Computed values

KAgReCl6 [P312] / AM05 (remark: doubtful: it includes the strain energy of another functional's geometry) / formation energy -0.81 eV per atom
TiSi$_{6}$C$_{7}$ [Imm2], Ge$_{\mathrm{C}}$ defect (site 4 of 4), dopant: Ge, 2.86% / DFT-PBEsol / calculated width of the largest electronic gap close to E$_{F}$ 0.919 eV / calculated E$_{gap}$ (HOMO-LUMO) 0.919 eV
Zr2Ge, (100) film, about 10 Å thick, with Hf for the outermost Zr / DFT-r2SCAN / electronic density of states near the Fermi level (within about 0.2 eV) 1.007 states/eV per atom
Ca$_{2}$Zn$_{3}$ intermetallic [Immm], (100) surface, d$_{slab}$ = 8.8 Å / HSEsol / calculated electronic band gap 0.00 eV